Relaxed structures from a DFT study of the aqueous equilibrium [Hf(C4H4O6)(H2O)6]²⁺ ⇌ [Hf(C4H3O6)(H2O)5]⁺ + H2O + H⁺; ligand, in any protonation state: L-tartrate

They can include metastable forms and fragments. Learned potentials proposed many of the starting structures.

A dissolved species (4 C, 13 H, 1 Hf and 11 O atoms, charge +1, singlet), relaxed in B3LYP-D4 in a continuum of water:
29
pbc="F F F"
Hf -0.404 0.624 1.265
O -1.943 -2.88 -0.515
C -1.256 -1.969 -0.054
O -1.724 -0.953 0.6
C 0.275 -1.938 -0.202
O 0.789 -0.84 0.479
C 0.663 -1.897 -1.692
O 0.139 -0.724 -2.308
C 2.189 -1.912 -1.813
O 2.733 -0.841 -2.374
O 2.87 -2.837 -1.416
H 0.664 -2.888 0.206
H 0.283 -2.801 -2.19
O -0.423 1.468 -0.833
O -0.348 2.88 1.815
O -0.462 0.192 3.157
O -2.564 1.369 1.264
O 1.754 1.341 1.363
H -0.288 -0.942 -3.151
H 2.013 -0.223 -2.63
H -1.197 1.965 -1.142
H -0.256 0.742 -1.488
H -0.39 3.532 1.094
H -0.974 3.186 2.493
H -0.52 0.061 4.107
H -3.19 0.812 0.77
H -2.782 2.294 1.064
H 2.369 0.893 0.758
H 1.981 2.285 1.375

A dissolved species (4 C, 13 H, 1 Hf and 11 O atoms, charge +1, singlet), relaxed in B3LYP-D4 in a continuum of water:
29
pbc="F F F"
Hf 0.575 -0.126 -0.502
O 0.89 -0.215 1.661
C -0.112 -0.612 2.384
O -0.101 -0.688 3.613
C -1.354 -0.944 1.539
O -0.93 -1.252 0.239
C -2.32 0.266 1.478
O -2.995 0.436 2.703
C -1.634 1.573 1.046
O -0.67 1.495 0.194
O -2.049 2.637 1.516
H -1.898 -1.786 1.997
H -3.036 0.026 0.668
O 0.313 -1.906 -1.915
O -0.654 0.675 -2.231
O 2.355 -1.484 -0.118
O 2.035 0.099 -2.32
O 2.102 1.488 0.017
H -3.126 1.395 2.821
H 0.537 -1.802 -2.855
H -0.554 -2.342 -1.87
H -1.04 1.563 -2.161
H -0.478 0.496 -3.169
H 2.499 -1.718 0.814
H 2.446 -2.3 -0.638
H 2.988 0.035 -2.144
H 1.918 0.864 -2.907
H 1.918 2.014 0.814
H 2.376 2.115 -0.673

A dissolved species (4 C, 15 H, 1 Hf and 12 O atoms, charge +1, singlet), relaxed in B3LYP-D4 in a continuum of water:
32
pbc="F F F"
Hf -0.085 -0.626 1.132
O -2.071 0.245 0.735
C -2.516 0.319 -0.472
O -3.611 0.787 -0.798
C -1.528 -0.243 -1.511
O -0.488 -0.883 -0.851
C -1.01 0.908 -2.406
O -0.586 1.985 -1.588
C 0.104 0.343 -3.282
O 1.332 0.628 -2.846
O -0.117 -0.331 -4.267
H -2.077 -0.94 -2.17
H -1.821 1.227 -3.077
O 1.663 -0.608 2.65
O 1.049 -2.602 0.749
O -1.111 -2.111 2.048
O 0.249 1.649 0.94
O 1.979 -0.287 -0.091
O -0.798 0.419 3.101
H -0.4 2.768 -2.129
H 1.994 0.227 -3.442
H 2.534 -0.953 2.395
H 1.827 0.189 3.181
H 1.981 -2.523 0.489
H 0.998 -3.273 1.449
H -1.937 -1.888 2.499
H 1.154 1.963 1.095
H 0.02 1.905 0.008
H 2.641 0.312 0.288
H 1.773 0.059 -0.981
H -0.584 -0.019 3.941
H -0.56 1.354 3.211

A dissolved species (4 C, 11 H, 1 Hf and 10 O atoms, charge +1, singlet), relaxed in B3LYP-D4 in a continuum of water:
26
pbc="F F F"
Hf 0.664 0.184 -0.561
O -0.609 1.53 0.517
C -1.069 1.122 1.668
O -1.829 1.768 2.381
C -0.574 -0.292 2.021
O 0.624 -0.514 1.324
C -1.601 -1.375 1.599
O -2.74 -1.331 2.425
C -2 -1.312 0.114
O -1.085 -0.983 -0.745
O -3.152 -1.607 -0.201
H -0.43 -0.372 3.11
H -1.068 -2.339 1.715
O 2.648 -0.815 -0.298
O -0.302 1.508 -2.117
O 2.085 1.909 -0.584
O 1.094 -0.901 -2.492
H -3.503 -1.577 1.871
H 3.408 -0.626 -0.874
H 2.988 -0.927 0.606
H -0.792 2.294 -1.823
H 0.178 1.751 -2.927
H 2.869 1.911 -0.008
H 1.746 2.821 -0.613
H 0.468 -0.846 -3.234
H 1.985 -0.979 -2.873

A dissolved species with 12 outer waters (4 C, 37 H, 1 Hf and 23 O atoms, charge +1, singlet), relaxed in B3LYP-D4 in a continuum of water:
65
pbc="F F F"
Hf -0.654 -0.394 -0.037
O 0.256 -0.72 1.994
C -0.553 -0.939 2.969
O -0.219 -0.94 4.164
C -2.008 -1.124 2.522
O -2.022 -1.402 1.151
C -2.822 0.17 2.78
O -3.137 0.322 4.145
C -2.105 1.41 2.235
O -1.359 1.265 1.211
O -2.28 2.5 2.811
H -2.471 -1.936 3.107
H -3.743 0.06 2.177
O -1.641 -1.95 -1.341
O -2.152 0.836 -1.147
O 1.046 -1.911 -0.228
O 0.055 -0.191 -2.239
O 1 1.041 0.009
H -3.133 1.278 4.331
H -1.219 -2.144 -2.191
H -1.916 -2.811 -0.912
H -1.952 1.808 -1.093
H -2.339 0.635 -2.105
H 1.752 -1.778 0.465
H 1.55 -1.897 -1.081
H 0.902 -0.641 -2.478
H 0.146 0.744 -2.556
H 1.262 1.567 0.818
H 1.73 1.102 -0.658
O 2.832 -1.424 1.74
H 2.039 -0.995 2.135
H 3.417 -0.692 1.49
O 0.462 2.39 -2.946
H -0.125 2.864 -2.306
H 0.2 2.696 -3.827
O -0.508 4.19 1.416
H 0.31 3.696 1.64
H -1.195 3.708 1.932
O 1.685 1.071 4.412
H 2.563 0.688 4.559
H 1.076 0.296 4.359
O -1.295 3.422 -1.094
H -0.982 3.717 -0.195
H -1.88 4.127 -1.412
O 3.314 -2.633 -4.733
H 3.17 -2.113 -5.54
H 2.828 -3.459 -4.886
O 2.831 1.343 -1.953
H 2.166 1.861 -2.461
H 3.569 1.946 -1.783
O 2.451 -1.377 -2.463
H 2.886 -0.502 -2.386
H 2.767 -1.807 -3.295
O -2.322 -3.946 0.266
H -2.32 -3.124 0.814
H -1.417 -4.313 0.397
O 0.365 -4.599 0.412
H 0.638 -3.681 0.2
H 0.727 -4.769 1.295
O -2.679 0.389 -3.737
H -3.498 -0.114 -3.87
H -1.977 -0.188 -4.08
O 1.68 2.505 2.1
H 1.677 1.986 2.949
H 2.57 2.88 2.026

A dissolved species with 12 outer waters (4 C, 37 H, 1 Hf and 23 O atoms, charge +1, singlet), relaxed in B3LYP-D4 in a continuum of water:
65
pbc="F F F"
Hf -0.102 -0.379 -0.31
O 0.206 -0.845 1.879
C -0.817 -1.232 2.55
O -0.844 -1.343 3.786
C -2.058 -1.483 1.687
O -1.649 -1.633 0.353
C -3.045 -0.292 1.779
O -3.756 -0.307 2.996
C -2.34 1.051 1.563
O -1.327 1.068 0.79
O -2.785 2.058 2.144
H -2.582 -2.382 2.049
H -3.735 -0.417 0.922
O -0.619 -1.755 -2.055
O -1.279 0.906 -1.73
O 1.533 -1.867 -0.258
O 1.292 0.104 -2.086
O 1.343 1.085 0.415
H -3.906 0.622 3.247
H -0.486 -1.319 -2.926
H -1.566 -2.049 -2.059
H -1.205 1.883 -1.553
H -1.145 0.754 -2.695
H 2.111 -1.864 0.547
H 1.419 -2.821 -0.558
H 2.232 -0.178 -1.993
H 1.318 1.056 -2.358
H 1.264 1.545 1.299
H 2.154 1.446 -0.046
O 3.985 -0.444 -1.848
H 4.198 -1.166 -1.235
H 4.487 -0.637 -2.655
O 1.44 2.782 -2.597
H 1.426 3.166 -3.486
H 0.657 3.155 -2.122
O -0.826 -0.042 -4.253
H -1.56 -0.172 -4.874
H -0.093 0.304 -4.786
O 3.461 2.117 -0.808
H 2.916 2.501 -1.528
H 3.83 1.295 -1.193
O 2.806 -1.596 2.126
H 1.928 -1.205 2.335
H 3.419 -0.845 2.112
O -3.265 -2.322 -1.686
H -2.934 -2.002 -0.813
H -3.812 -1.601 -2.032
O 1.206 -4.384 -0.936
H 0.265 -4.477 -0.631
H 1.179 -4.507 -1.897
O 1.152 2.432 2.685
H 0.916 1.862 3.466
H 1.987 2.864 2.92
O -0.868 4.014 1.472
H -1.624 3.433 1.717
H -0.107 3.563 1.899
O -1.289 -4.344 0.093
H -2.004 -4.65 -0.485
H -1.407 -3.363 0.145
O 0.509 0.852 4.801
H 1.308 0.581 5.279
H 0.099 0.01 4.49
O -0.82 3.511 -1.21
H -0.806 3.712 -0.233
H -1.386 4.187 -1.611

A dissolved species with 12 outer waters (4 C, 37 H, 1 Hf and 23 O atoms, charge +1, singlet), relaxed in B3LYP-D4 in a continuum of water:
65
pbc="F F F"
Hf -0.158 -0.616 0.841
O -0.962 -4.121 -1.43
C -0.473 -3.181 -0.783
O -1.16 -2.294 -0.161
C 1.041 -2.969 -0.685
O 1.303 -1.905 0.168
C 1.613 -2.714 -2.099
O 1.099 -1.529 -2.678
C 3.133 -2.596 -2.01
O 3.632 -1.443 -2.451
O 3.851 -3.465 -1.56
H 1.489 -3.912 -0.319
H 1.394 -3.587 -2.734
O 0.029 0.425 -1.167
O -0.548 1.505 1.686
O -0.404 -1.287 2.684
O -2.332 -0.175 0.575
O 1.854 0.343 1.278
H 0.416 -1.739 -3.383
H 2.88 -0.911 -2.8
H -0.762 0.772 -1.668
H 0.484 -0.22 -1.772
H -0.255 2.205 1.051
H -0.136 1.711 2.569
H -0.873 -0.874 3.44
H -2.825 -0.466 -0.248
H -2.736 0.673 0.87
H 2.677 0.017 0.819
H 1.99 1.315 1.394
O 2.448 0.106 4.064
H 3.353 0.433 4.182
H 2.333 0.023 3.094
O 0.44 3.143 -0.293
H 0.589 2.311 -0.782
H 1.254 3.28 0.238
O -2.058 1.451 -2.486
H -1.873 1.741 -3.392
H -2.217 2.28 -1.956
O -2.294 3.595 -0.857
H -2.744 3.232 -0.064
H -1.349 3.617 -0.601
O 4.227 -0.274 0.199
H 4.203 -0.487 -0.751
H 4.778 0.521 0.264
O -3.645 -0.66 -1.671
H -3.397 -1.485 -2.148
H -3.169 0.066 -2.131
O -1.611 0.095 4.812
H -2.47 0.448 4.536
H -0.978 0.838 4.687
O -2.856 -2.966 -3.011
H -2.315 -3.519 -2.396
H -3.506 -3.562 -3.413
O -0.733 -2.044 -4.495
H -0.988 -1.233 -4.96
H -1.553 -2.351 -4.034
O 2.468 2.996 1.578
H 2.22 3.344 2.45
H 3.416 3.183 1.487
O -3.215 2.272 1.443
H -2.359 2.262 1.916
H -3.899 2.417 2.114
O 0.403 1.883 4.165
H 1.223 1.33 4.244
H 0.614 2.751 4.54

A dissolved species with 12 outer waters (4 C, 37 H, 1 Hf and 23 O atoms, charge +1, singlet), relaxed in B3LYP-D4 in a continuum of water:
65
pbc="F F F"
Hf 0.136 -0.114 1.281
O -0.927 -3.821 -0.535
C -0.368 -2.824 -0.063
O -0.984 -1.86 0.531
C 1.146 -2.61 -0.158
O 1.495 -1.469 0.554
C 1.549 -2.506 -1.644
O 0.905 -1.432 -2.305
C 3.062 -2.314 -1.764
O 3.428 -1.305 -2.551
O 3.881 -3.016 -1.208
H 1.638 -3.512 0.25
H 1.313 -3.462 -2.141
O 0.275 0.69 -0.832
O -0.024 2.082 1.704
O -0.321 -0.733 3.158
O -2.03 0.54 1.081
O 2.126 0.568 2.001
H 0.18 -1.759 -2.923
H 2.602 -0.878 -2.882
H -0.535 1.168 -1.157
H 0.476 -0.055 -1.464
H 0.742 2.706 1.677
H -0.857 2.593 1.866
H 0.258 -0.546 3.91
H -2.702 -0.178 1.181
H -2.228 1.006 0.23
H 2.956 0.069 1.734
H 2.368 1.524 2.001
O 4.434 -0.54 1.315
H 4.318 -1.472 1.072
H 4.633 -0.084 0.462
O -3.006 -3.003 -2.251
H -3.491 -2.238 -1.86
H -2.418 -3.33 -1.536
O 4.756 0.762 -1.094
H 4.524 0.066 -1.738
H 5.624 1.096 -1.368
O -2.226 4.443 -0.525
H -1.414 4.944 -0.7
H -2.217 4.268 0.444
O -0.996 -2.254 -3.898
H -1.79 -2.482 -3.341
H -1.287 -1.543 -4.489
O -2.765 -1.532 4.02
H -1.862 -1.214 3.749
H -3.151 -0.8 4.524
O -4.421 -0.877 -1.118
H -3.941 -0.044 -1.242
H -4.287 -1.094 -0.171
O -3.571 -1.717 1.408
H -2.719 -2.072 1.071
H -3.447 -1.687 2.389
O -2.222 3.594 2.122
H -3.02 3.073 2.309
H -2.15 4.225 2.856
O 2.373 3.212 1.485
H 2.82 4.023 1.768
H 2.533 3.09 0.509
O 2.537 2.469 -1.081
H 1.776 1.852 -1.035
H 3.331 1.89 -1.122
O -2.079 1.87 -1.285
H -2.603 1.704 -2.083
H -2.138 2.847 -1.099
